Computed values

[r2SCAN+rVV10] non-crystalline Si0.179C0.821:H (33 at.% H, ρ = 2.372 g/cm³) (remark: a learned potential made the glass; the glass is under strong stress; this method failed its lab check; its conductivities tend to be low): vibrational thermal conductivity at 600 K in the Allen–Feldman model = 1.43 W/m-K
[r2SCAN+rVV10] non-crystalline In-Sn-Zn-O (cation ratio In:Sn:Zn = 60:30:10) (remark: a learned potential made the glass; this method failed its lab check; its conductivities tend to be low): vibrational thermal conductivity at 100 K in the Allen–Feldman model = 0.454 W/m-K, vibrational thermal conductivity at 150 K in the Allen–Feldman model = 0.596 W/m-K, vibrational thermal conductivity at 200 K in the Allen–Feldman model = 0.695 W/m-K, vibrational thermal conductivity at 250 K in the Allen–Feldman model = 0.762 W/m-K, vibrational thermal conductivity at 400 K in the Allen–Feldman model = 0.865 W/m-K, vibrational thermal conductivity at 500 K in the Allen–Feldman model = 0.896 W/m-K
[r2SCAN+rVV10] amorphous Si54Mg46 oxynitride with 38% N (remark: a learned potential made the glass; this method failed its lab check; its conductivities tend to be low): vibrational thermal conductivity at 100 K in the Allen–Feldman model = 0.527 W/m-K, vibrational thermal conductivity at 150 K in the Allen–Feldman model = 0.796 W/m-K, vibrational thermal conductivity at 200 K in the Allen–Feldman model = 0.987 W/m-K, vibrational thermal conductivity at 250 K in the Allen–Feldman model = 1.12 W/m-K, vibrational thermal conductivity at 400 K in the Allen–Feldman model = 1.34 W/m-K, vibrational thermal conductivity at 500 K in the Allen–Feldman model = 1.42 W/m-K
[r2SCAN+rVV10] non-crystalline zinc indium silicon oxide (In/(Zn+In+Si) = 0.29, Si/(Zn+In+Si) = 0.19) (remark: a learned potential made the glass; this method failed its lab check; its conductivities tend to be low): vibrational thermal conductivity at 100 K in the Allen–Feldman model = 0.412 W/m-K, vibrational thermal conductivity at 150 K in the Allen–Feldman model = 0.523 W/m-K, vibrational thermal conductivity at 200 K in the Allen–Feldman model = 0.595 W/m-K, vibrational thermal conductivity at 250 K in the Allen–Feldman model = 0.644 W/m-K, vibrational thermal conductivity at 400 K in the Allen–Feldman model = 0.721 W/m-K, vibrational thermal conductivity at 500 K in the Allen–Feldman model = 0.745 W/m-K
[r2SCAN+rVV10] non-crystalline hafnium aluminum lanthanum oxide (Al/(Hf+Al+La) = 0.18, La/(Hf+Al+La) = 0.15) (remark: a learned potential made the glass; this method failed its lab check; its conductivities tend to be low): vibrational thermal conductivity at 600 K in the Allen–Feldman model = 0.952 W/m-K
[r2SCAN+rVV10] non-crystalline AlBaON (27.7 at.% Al, 17.7 at.% Ba, 45.3 at.% O and 9.3 at.% N) (remark: a learned potential made the glass; this method failed its lab check; its conductivities tend to be low): vibrational thermal conductivity at 600 K in the Allen–Feldman model = 0.773 W/m-K
[r2SCAN+rVV10] amorphous B55C45 at 1.719 g/cm³ (remark: a learned potential made the glass; this method failed its lab check; its conductivities tend to be low): vibrational thermal conductivity at 100 K in the Allen–Feldman model = 0.383 W/m-K, vibrational thermal conductivity at 150 K in the Allen–Feldman model = 0.661 W/m-K, vibrational thermal conductivity at 200 K in the Allen–Feldman model = 0.921 W/m-K, vibrational thermal conductivity at 250 K in the Allen–Feldman model = 1.14 W/m-K, vibrational thermal conductivity at 400 K in the Allen–Feldman model = 1.56 W/m-K, vibrational thermal conductivity at 500 K in the Allen–Feldman model = 1.72 W/m-K
[r2SCAN+rVV10] non-crystalline Ge–Se (33 at.% Ge and 67 at.% Se) (remark: a learned potential made the glass; this method failed its lab check; its conductivities tend to be low): vibrational thermal conductivity at 600 K in the Allen–Feldman model = 0.158 W/m-K
[r2SCAN+rVV10] non-crystalline tantalum lanthanum hafnium oxide (La/(Ta+La+Hf) = 0.07, Hf/(Ta+La+Hf) = 0.06) (remark: a learned potential made the glass; this method failed its lab check; its conductivities tend to be low): vibrational thermal conductivity at 100 K in the Allen–Feldman model = 0.357 W/m-K, vibrational thermal conductivity at 150 K in the Allen–Feldman model = 0.477 W/m-K, vibrational thermal conductivity at 200 K in the Allen–Feldman model = 0.564 W/m-K, vibrational thermal conductivity at 250 K in the Allen–Feldman model = 0.627 W/m-K, vibrational thermal conductivity at 400 K in the Allen–Feldman model = 0.737 W/m-K, vibrational thermal conductivity at 500 K in the Allen–Feldman model = 0.774 W/m-K
[r2SCAN+rVV10] non-crystalline Ge–Si–Te–Se (25 at.% Ge, 8 at.% Si, 14 at.% Te and 53 at.% Se) (remark: a learned potential made the glass; this method failed its lab check; its conductivities tend to be low): vibrational thermal conductivity at 100 K in the Allen–Feldman model = 0.129 W/m-K, vibrational thermal conductivity at 150 K in the Allen–Feldman model = 0.136 W/m-K, vibrational thermal conductivity at 200 K in the Allen–Feldman model = 0.140 W/m-K, vibrational thermal conductivity at 250 K in the Allen–Feldman model = 0.141 W/m-K, vibrational thermal conductivity at 400 K in the Allen–Feldman model = 0.143 W/m-K, vibrational thermal conductivity at 500 K in the Allen–Feldman model = 0.144 W/m-K
[r2SCAN+rVV10] non-crystalline Ga–Ge–Te (26 at.% Ga, 12 at.% Ge and 62 at.% Te) (remark: a learned potential made the glass; this method failed its lab check; its conductivities tend to be low): vibrational thermal conductivity at 600 K in the Allen–Feldman model = 0.144 W/m-K
[r2SCAN+rVV10] non-crystalline silicon aluminum strontium boron oxide (Al/(Si+Al+Sr+B) = 0.24, Sr/(Si+Al+Sr+B) = 0.11, B/(Si+Al+Sr+B) = 0.07) (remark: a learned potential made the glass; this method failed its lab check; its conductivities tend to be low): vibrational thermal conductivity at 600 K in the Allen–Feldman model = 0.987 W/m-K